Compound & Space group & System & Method & Remark & Result \\
\hline
w-GaN:B with B at 8.33% of cation sites & - & (0001) film, 0% epitaxial strain, one Ga$_{44}$B$_{4}$N$_{48}$ SQS supercell & DFT (LDA) & not checked against measurements & √(C$_{33}$^D/ρ) 8.32 km s⁻¹ \\
adsorbed platinum cluster of 6 atoms on clean GaN(10$\bar{1}$0) & - & before reaction with the surface & HSE06+D3(BJ)//r²SCAN+rVV10 & the same calculation in r2SCAN+rVV10 missed its lab check; a larger cell may hold a lower, longer shape & energy of the heaped or upright form less the flat-lying form -0.23 eV \\
gas-phase reaction Si(OtBu)4 + H2O → Si(OH)(OtBu)3 + tBuOH & - & - & r²SCAN-D4//PBE0-D3(BJ) & not checked against measurements; the barrier from the reactants' complex may be much higher & Δ‡H (one step, 298 K, from separated reactants) 117.8 kJ/mol \\
elementary step cyclo[CCH$_{2}$CH$_{2}$CHCH(O)CH$_{2}$CH$_{2}$CH]* + O* -> cyclo[CCCH$_{2}$CH$_{2}$CH(O)CHCH$_{2}$CH$_{2}$]* + OH* on the Ir(211) surface & - & - & harmonic transition-state theory on rev-vdW-DF2 & this method missed its lab check on barriers & log10(k$_{f}$/s⁻¹) at 200 °C, per site at unit coverages -3.1; log10(k$_{f}$/s⁻¹) at 300 °C, per site at unit coverages -0.3; log10(k$_{f}$/s⁻¹) at 400 °C, per site at unit coverages 1.7; log10(k$_{rev}$/s⁻¹) at 300 °C, per site at unit coverages -2.9 \\
CO adsorbed on Ru(0001) precovered with 3.9 N per nm² & - & 1.02 nm² cell & r²SCAN+rVV10//rev-vdW-DF2 & the same calculation in rev-vdW-DF2 missed its lab check on clean surfaces; the search may have missed a lower arrangement of the layer & energy of adsorption (negative = exothermic) -2.05 eV; E$_{ads}$ − E$_{ads}$(clean surface), positive if weaker 0.17 eV \\
fluorinated m-HfO$_{2}$($\bar{1}$11) with 18.3 F/nm² & - & ligand transfer F* + SiCl2(CH3)2 → Cl* + SiFCl(CH3)2, which hands Cl to a top Hf atom (originally bonded to 5 F and 3 O), 1.31 nm² supercell & HSE06-D3(BJ)//r²SCAN+rVV10 & not checked against measurements; includes a rearrangement after desorption; the ligand ends on another atom; the starting site has a lower form; the surface is metastable, as it has a lower form & product desorption energy -0.63 eV \\
gaseous CrCl3 & - & name: chromium trichloride & ωB97M-V//ωB97X-D3(BJ) & not checked against measurements; unsure, as CCSD(T) disagrees; spin-contaminated & vertical ionization energy 10.69 eV \\
aqueous cleavage of the Si-O bond of Si(OSiH3)2(CH3)-OSiH3 (a cluster model of a low-k organosilicate) by acetic acid & - & 3 extra explicit H2O, [etchant] = 1 M, direct route, no adduct & ωB97M-V/SMD//B3LYP-D4 & this method missed its lab check & E$_{el}$(reactant complex) − E$_{el}$(separated reactants) -39.5 kJ/mol; electronic energy of the transition state relative to the separated reactants (Si-O forms, Si-O breaks and 4 H transfers) 34.5 kJ/mol; relative electronic energy of the product complex (separated reactants set to zero) -4.8 kJ/mol \\
o-Hf$_{0.5}$Zr$_{0.5}$O$_{2}$(100)/a-Al$_{2}$O$_{3}$ heterostructure & - & O atom (bonded to 2 Hf at 2.10 to 2.27 Å and 2 Zr at 2.13 to 2.26 Å; 5.4 Å into the orthorhombic Hf0.5Zr0.5O2 from the interface) in a stack & HSE06 ΔSCF & atoms' shifts narrowly missed their lab check; one small model of the interface; the alloy is an ordered stand-in & O 1s BE shift (vs. mean line inside orthorhombic Hf$_{0.5}$Zr$_{0.5}$O$_{2}$) 0.22 eV \\
lone Cu adatom on an octahedrally coordinated (1T) PtSe$_{2}$ monolayer & - & - & transition-state theory on rev-vdW-DF2 with r²SCAN+rVV10's prefactor & the same calculation in r2SCAN+rVV10 missed its lab check on barriers; only a scale, as the barrier is under 3 kT & single-path hopping rate in the most favorable direction at 250 °C 1e+11 s⁻¹; single-path hopping rate in the most favorable direction at 400 °C 1.9e+11 s⁻¹ \\
a-In–Ga–Zn–O with cation ratio In:Ga:Zn = 2:2:1 & - & O atom (bonded to 1 In and 2 Ga at 1.83 to 2.11 Å), defect-free, melt-quenched sample 7 & LAK on r²SCAN geometries & such values missed their lab check; a learned potential made the glass & ¹⁷O C_Q 5.50 MHz \\
dissociative attachment process e + CH$_{2}$ClCH$_{2}$Cl → H⁻ + CH$_{2}$ClCHCl in the gas phase & - & parent molecule: 1,2-dichloroethane & B2GP-PLYP-D3(BJ)//ωB97X-D3(BJ) & not checked against measurements & thermochemical threshold at 0 K 3.53 eV \\
gaseous NiBr2 & - & name: nickel dibromide & CCSD(T)//ωB97X-D3(BJ) & not checked against measurements; not a one-electron transition, so may not be a spectrum's first strong band & VEA 3.14 eV; vertical electron detachment energy of the anion 3.30 eV \\
non-crystalline Ga$_{2}$O$_{3}$ & - & Ga atom (neighbours O at 1.86, 1.86 and 1.92 Å; nearest metal Ga at 2.76 Å; 2.95 Å from the defect) with the most spin in its sphere at an O vacancy holding one H (charge 0; as H on metal; the missing O was bonded to 3 Ga; nearest metals Ga at 1.9 Å, Ga at 2.0 Å, Ga at 3.0 Å, Ga at 3.0 Å and Ga at 3.0 Å) & HSE06 on r²SCAN geometries & not checked against measurements; a learned potential made the glass; this method's Ga and In couplings were 30 to 70% too small in two measured radicals; the isotropic part lacks core polarization; this form is never the stable one in HSE06 & ⁶⁹Ga isotropic hyperfine coupling constant 3527 MHz; ⁶⁹Ga hyperfine tensor eigenvalue closest to zero 3449 MHz; gallium-69 principal hyperfine parameter A of intermediate magnitude 3453 MHz; ⁶⁹Ga hyperfine coupling A$_{zz}$ (largest-magnitude principal value) 3678 MHz \\
Ta- and N-doped o-HfO$_{2}$ (Pca2₁), Ta on 3.12% of cation sites and N on 1.56% of anion sites & - & zero external stress, random alloy modelled by one Hf$_{31}$TaO$_{63}$N SQS & DFT-PBEsol & - & ⟨ε^S⟩, static relative permittivity 22.7; static dielectric tensor component ε$_{11}$ at fixed strain, with 1 along the long axis a 20.2; low-frequency dielectric constant along [010], clamped cell 25.1; ε$_{c}$ at fixed strain (static, polar axis) 22.9 \\
P42/nmc tetragonal Hf$_{0.5}$Zr$_{0.5}$O$_{2}$ containing 6.25% titanium on the metal sites & - & film constrained in plane to the (111) net of the polar phase, biaxially strained by -3%, own lowest-energy orientation, alloy modeled by one Hf$_{15}$Zr$_{15}$Ti$_{2}$O$_{64}$ SQS & DFT (LDA) & not checked against measurements; the tetragonal cell is distorted, and is tetragonal only on average & mean optical dielectric constant 5.32 \\
HF adsorbed on the Rh (111) facet & - & - & rev-vdW-DF2 & - & ΔE$_{ZPE}$ upon adsorption 0.01 eV; net charge of the adsorbed species by Bader analysis -0.09 e; change in work function due to adsorption of one adsorbate per 1.01 nm² 0.62 eV; maximum harmonic vibrational wavenumber of the adsorbate 3511 cm^-1 \\
amorphous InGaZnO4 (cooled at 3 K/ps) & - & O atom (neighbours Zn at 1.93 Å (which has 4 O), Zn at 1.95 Å (4 O), In at 2.09 Å (4 O); 2.31 Å from the defect) at an O vacancy (charge +1; the missing O was bonded to 1 In, 1 Ga and 2 Zn; nearest metals Zn at 1.9 Å, Ga at 2.0 Å, In at 2.5 Å, Zn at 2.9 Å and Ga at 3.7 Å) & HSE06 on r²SCAN geometries & not checked against measurements; a learned potential made the glass; this form is never the stable one in HSE06 & one-third of the trace of the ¹⁷O hyperfine tensor -33.1 MHz; smallest-magnitude principal value of the ¹⁷O hyperfine tensor -22.8 MHz; oxygen-17 principal hyperfine parameter A of intermediate magnitude -23.1 MHz; largest-magnitude principal value of the ¹⁷O hyperfine tensor -53.5 MHz \\
reaction H2* → 2 H* on Si-terminated C54-TiSi2(111) precovered with 8.8 Si per nm² & - & supercell area of 1.36 nm² & rev-vdW-DF2 & this method missed its lab check on clean surfaces' barriers; DFT didn't follow the whole path & E$_{TS}$ − E$_{IS}$, with the adsorbed reactant as initial state 0.82 eV; reverse activation barrier from the separately adsorbed products 1.19 eV; saddle-point energy with respect to the gaseous reactant 0.76 eV \\
gas-phase dissociative electron attachment e⁻ + 4-NCC6H4NH2 → C7H5N2⁻ (SMILES N#Cc1ccc([NH])cc1) + H & - & parent molecule: 4-aminobenzonitrile & CCSD(T)//ωB97X-D3(BJ) & not checked against measurements & thermochemical threshold at 0 K 1.48 eV \\
SrNi$_{2}$P$_{2}$ & #139 & crystal structure from r2SCAN & LAK & - & product of bulk resistivity and electron mean free path for current along a, with constant mean free path 8.30 ×10⁻¹⁶ Ω m²; ρ₀λ product along c (constant mean free path approximation) 26.9 ×10⁻¹⁶ Ω m²; ρ×λ figure of merit (constant mean free path, from the isotropic average of the conductivity tensor) 10.8 ×10⁻¹⁶ Ω m² \\
interstitial O in a W(110)/m-HfO$_{2}$(010)/W(110) stack & - & distance to the outermost electrode plane 1.6 Å, interface 2, sheet density 9.4×10¹³ cm⁻² & DFT-PBEsol & one site in one model; only its sign was checked against measurements & electron injection barrier shift (positive = EWF increase) 0.05 eV \\
CsCl-type IrAl(110) roughened by a two-layer-high mound of about one monolayer of its own atoms & - & simulation cell covering 101 Å² of surface & PBEsol with spin–orbit coupling + Boltzmann transport & the same calculation in r2SCAN missed its lab check on pure metals; a wider cell would probably scatter more & fraction of drift momentum lost in surface scattering, 1 - p (0 if specular) 0.392; one surface's contribution to (ρ − ρ$_{0}$)d in a thick film, averaged over all current directions 17.00 μΩ cm nm; (ρ − ρ$_{bulk}$)·d per surface of a thick film, current parallel to [001] 14.69 μΩ cm nm; (ρ − ρ$_{bulk}$)·d per surface of a thick film, current parallel to [1$\bar{1}$0] 19.22 μΩ cm nm \\
Hf$_{0.5}$Zr$_{0.5}$O$_{2}$ (Pca2₁) & - & (011) film, +3% epitaxial strain, one Hf$_{16}$Zr$_{16}$O$_{64}$ SQS supercell & r²SCAN+rVV10 & not checked against measurements & ⟨ε^S⟩, static relative permittivity 27.0; ε$_{zz}$^S (static, z along the film normal) 27.1; mean optical dielectric constant 4.87; static dielectric tensor component ε$_{11}$ at fixed strain, with 1 along the long axis a 21.9; low-frequency dielectric constant along [010], clamped cell 28.8; ε$_{c}$ at fixed strain (static, polar axis) 30.2 \\